DFT results

## alpha-rhombohedral B, neutral helium at an interstitial site (He_i), 48-atom supercell, elemental reference states
DFT-PBEsol results
formation energy: 1.45 eV

## ScIn2GaO6 (space group R3, No. 146), neutral indium-on-gallium antisite defect (In_Ga), 40-atom supercell, elemental reference states
MACE-MPA-0 (machine-learned potential) results
formation energy: 0.71 eV

## Sr2TiMnO6 (space group Fm-3m, No. 225), neutral vacancy on the oxygen sublattice (V_O), 40-atom supercell, elemental reference states
DFT-PBEsol results
remark: not the ground state
formation energy: 3.58 eV

## LuInAsCl, neutral vacancy on the chlorine sublattice (V_Cl) in a sheet, 36-atom supercell, elemental reference states
MACE-MPA-0 (machine-learned potential) results
formation energy: 3.89 eV

## CdH2O2 (space group P-3m1), neutral H vacancy, 30-atom cell, from the pure elements
rev-vdW-DF2 results
formation energy: 2.75 eV

## GeSi3O8 (space group C2, No. 5), neutral oxygen interstitial (O_i), 24-atom supercell, elemental reference states
DFT (LDA) results
remark: doubtful: it includes the strain energy of another functional's geometry
formation energy: 1.18 eV

## MgZnO2 (space group P3m1, No. 156), neutral magnesium-on-zinc antisite defect (Mg_Zn) (site 2 of 2), 32-atom supercell, elemental reference states
PET-MAD-S 1.6 (machine-learned potential) results
formation energy: -2.44 eV

## B2CS (space group R3m, No. 160), neutral hydrogen at an interstitial site (H_i), 28-atom supercell, elemental reference states
DFT-PBEsol results
formation energy: 1.28 eV

## Sn2SiGeO8 (space group Immm, No. 71), neutral germanium-on-tin antisite defect (Ge_Sn), 24-atom supercell, elemental reference states
DFT-r2SCAN results
formation energy: 0.24 eV

## YScAlN3 (space group P3m1, No. 156), neutral aluminum-on-yttrium antisite defect (Al_Y), 24-atom supercell, elemental reference states
DFT-r2SCAN results
remark: doubtful: it includes the strain energy of another functional's geometry
formation energy: 1.60 eV

## KAlF4 (space group P4/mbm, No. 127), neutral vacancy on the aluminum sublattice (V_Al), 24-atom supercell, elemental reference states
SevenNet-l3i5 (machine-learned potential) results
formation energy: 15.95 eV

## NbW2MoSe8 (space group P-6m2, No. 187), neutral selenium-on-tungsten antisite defect (Se_W), 36-atom supercell, elemental reference states
optB88-vdW results
remark: doubtful: it includes the strain energy of another functional's geometry
formation energy: 4.44 eV

## Zr2Fe (space group I4/mcm), neutral Fe vacancy, 24-atom cell, Fe-rich
r²SCAN+rVV10 results
remark: doubtful: it includes the strain energy of another functional's geometry
formation energy: 1.15 eV

## β-Li3N (space group P63/mmc, No. 194), neutral hydrogen at an interstitial site (H_i), 24-site supercell, μ_Li at the Li-rich limit
DFT-PBE results
remark: doubtful: it includes the strain energy of another functional's geometry
formation energy: 1.30 eV

## Mn2SSe (space group R-3m, No. 166), neutral sulfur interstitial (S_i), 28-atom supercell, elemental reference states
DFT-PBEsol results
formation energy: 1.17 eV

## WMoTe4 (space group P-6m2, No. 187), neutral tellurium-on-tungsten antisite defect (Te_W), 24-atom supercell, elemental reference states
rev-vdW-DF2 results
remark: doubtful
formation energy: 2.44 eV